First-principles data

r²SCAN+rVV10 run on cubic Mn₁₃Si₃ [#221], substitutional Fe on the Mn site (Fe_{Mn}) (site 2 of 4), site fraction 1/26 (remark: doubtful: the run may have ended in a false, metastable or unconverged electronic or spin state) finished: density of electronic states g(E) within roughly 0.4 eV on either side of the Fermi level = 0.556 states/eV per atom, spin polarisation near the Fermi level = -18.69 %, total spin moment ms of the cell = 75.3 μB, maximum spin magnetic moment on a single atom = 3.552 μB
HSE06 run on monoclinic AsHSr [#11], neutral vacancy on the As sublattice (V_{As}), cell size N_atoms = 48 finished: computed largest energy gap near the Fermi level = 1.394 eV, computed E_LUMO − E_HOMO = 0.000 eV